r²SCAN gives BaCl₂F₈ (space group I-4) a mass density of 3.45 g/cm3 and an E_coh of 2.71 eV atom⁻¹.

r2SCAN+rVV10 gives BiAl₂O₅ (space group P2₁/m) a cell volume per atom of 11.0 Å3/atom.